Task: estimate the r2SCAN result for the Ni2O6Sr3 (001) surface [I4/mmm, tetragonal].
Answer: E_surf 0.68 J/m^2

Q: What does r2SCAN give for the Al3Co7 (310) surface [C2/m, monoclinic]?
A: The workfunction is 4.70 eV.

Q: What does r2SCAN give for Sr2NbO4 [I4/mmm]?
A: The enthalpy of formation is -3.04 eV atom⁻¹.

Task: estimate the HSEsol result for Pb7Sn24Te32Zn [R3m, rhombohedral].
Answer: magnetization M 0.00 μ_B/atom

Task: estimate the HSE06 result for cubic antiperovskite BrK3O.
Answer: calculated smallest direct gap 2.15 eV and calculated energy gap including spin-orbit interaction 2.14 eV

Q: What does r2SCAN+rVV10 give for Ca4O5Sr [R-3m, rhombohedral]?
A: The bulk elastic modulus is 114 GPa.

Task: estimate the r2SCAN+rVV10 result for the B2 GaRu (221) surface [Pm-3m, cubic].
Answer: workfunction 4.84 eV

Q: What does r2SCAN+rVV10 give for Al3ReY2 [R-3m, rhombohedral]?
A: The average volume per atom is 19.2 Å3/atom.

Q: What does HSE06 give for CoO3Te [Pnma, orthorhombic]?
A: The calculated band-gap energy is 3.86 eV.

Task: estimate the the study of a defect in HSE06 (in r2SCAN+rVV10's lattice) result for Ti(In) in GeIn2Se4 [C2/m, monoclinic].
Answer: donor ionisation energy EC − ED calculated with HSE06 0.54 eV and HSE06 ionization energy of the deepest defect level, measured from the nearer band edge 0.08 eV

Task: estimate the r2SCAN result for interstitial B in Ga2Ti5N3 [R-3m].
Answer: E_bind (single B interstitial) -0.95 eV, volume occupied by a single inserted B atom 0.5 Å^3 and total magnetic moment of the cell with one extra B atom relative to the pristine cell 0.00 μB

Task: estimate the BEEF-vdW result for Cu2SnZr [P63/mmc, hexagonal].
Answer: mass density 8.00 g/cc, E_hull (compound itself excluded from the hull) 21 meV atom⁻¹ and Fermi-level density of states 0.24 per eV per atom

Q: What does r2SCAN+rVV10 give for Cd2O9Te3 [P21/c, monoclinic]?
A: The mass density is 6.62 g/cc, the E_hull (compound itself excluded from the hull) is 0 meV atom⁻¹ and the cohesive energy per atom is 3.81 eV atom⁻¹.

Q: What does r2SCAN, against HSE06's band edges give for Ag(i) in HfO4Zn2 [C2/m, monoclinic]?
A: The donor level below the CBM is 0.37 eV, the acceptor transition level relative to the valence band maximum is 4.18 eV and the trap depth of the deepest defect level, relative to the nearest band edge is 0.96 eV.

Q: What does the RPA on formation and cohesion (on r2SCAN's orbitals) give for BNi2 [I4/mcm, tetragonal]?
A: The formation energy in the random phase approximation is -0.22 eV atom⁻¹ and the E_coh (RPA) is 4.92 eV atom⁻¹.
In experiments on BNi2 (I4/mcm), the formation enthalpy is -63.8 kJ/mol (tetragonal, 298 K).

Task: estimate the HSE06 result for monoclinic GaInO3.
Answer: calculated smallest direct gap 3.49 eV and calculated energy gap including spin-orbit interaction 3.44 eV
In the lab, it shows a band gap of 3.3 eV (β-Ga2O3 type, approximate).

Task: estimate the r2SCAN result for the (110) surface of Mo3Pt2N [P4132].
Answer: E_surf 2.76 J/m^2

Task: estimate the PBEsol result for AsC18Ga17Nb36 [P-6m2, hexagonal].
Answer: mass density 7.85 g/cc, E_hull (compound itself excluded from the hull) 4 meV atom⁻¹ and Fermi-level density of states 0.40 per eV per atom

Task: estimate the r2SCAN result for Ir4Cu2B3 [Amm2].
Answer: enthalpy of formation -0.21 eV atom⁻¹

Q: What does r2SCAN give for the Ge2Ho2Mg (100) surface [P4/mbm, tetragonal] (remark: on (100), nearest to Mg, at a higher saddle than the lowest, with the bond at 1.38 Å)?
A: The TS energy for CO2 bond scission calculated with the r2SCAN meta-GGA is -2.18 eV.

Task: estimate the the study of a defect (r2SCAN, against HSE06's band edges, with one trapped carrier's self-interaction removed) result for Mg on Ga's site in GaGeO3 [P-31m].
Answer: defect formation enthalpy at mid-gap EF under the growth conditions most favourable to the defect 1.24 eV

Task: estimate the r2SCAN result for O6PdV2 [P-1, triclinic].
Answer: mass density 4.90 g/cc, E_hull (compound itself excluded from the hull) 18 meV atom⁻¹ and cohesive energy per atom 5.43 eV atom⁻¹

Task: estimate the r2SCAN result for Al20CeCr2 [Fd-3m, cubic].
Answer: transport spin polarisation Pt (negative for minority spin) -12 %, lowest intraband plasma frequency over all polarization directions 2.70 eV, intraband plasma frequency maximised over crystal directions 2.70 eV, resistivity × mean free path (ρλ) 23.4 10⁻¹⁶ Ω m², ρλ along the best axis 23.4 10⁻¹⁶ Ω m² and ρλ along the worst axis 23.4 10⁻¹⁶ Ω m²

Task: estimate the r2SCAN+rVV10 result for Br5Cs2Mn [P4/mmm, tetragonal].
Answer: bulk elastic modulus 14 GPa

Task: estimate the r2SCAN+U result for O3Rb2V [Cmcm, orthorhombic].
Answer: mass density 4.39 g/cc and E_hull (compound itself excluded from the hull) 20 meV atom⁻¹

Task: estimate the r2SCANh result for M'-LuO4Ta [P2/c, monoclinic].
Answer: calculated smallest direct gap 5.91 eV, mass density 9.81 g/cc and E_hull (compound itself excluded from the hull) -65 meV atom⁻¹
In experiments on LuO4Ta (phase not stated), the density is 9.75 g/cm³.

Q: What does RPBE give for the OScSn (001) surface [P4/nmm, tetragonal]?
A: The DFT-RPBE adsorption energy Ead of molecularly adsorbed NH3 is -0.81 eV.

Task: estimate the r2SCAN result for the BeCu2Se4Si (102) surface [I-42m, tetragonal].
Answer: valence band maximum below the vacuum level 5.23 eV

Task: estimate the rev-vdW-DF2 result for BiTi [P4/nmm, tetragonal].
Answer: mass density 8.79 g/cc, E_hull (compound itself excluded from the hull) 24 meV atom⁻¹ and Fermi-level density of states 0.74 per eV per atom

Task: estimate the r2SCAN+rVV10 result for Ir7Mn [Fm-3m, cubic].
Answer: magnetization M 0.00 μ_B/atom

Task: estimate the HSE06 with spin-orbit coupling result for BiZrO4 [P-1].
Answer: ΔEg (smallest vertical gap minus band gap, HSE06 with SOC) 0.00 eV and HSE06 band gap reduction due to spin-orbit coupling 0.00 eV

Q: What does the study of doping limits (r2SCAN, against HSE06's band edges) give for HfO4Zr [P21, monoclinic]?
A: The p-type doping limit above the VBM is 0.99 eV.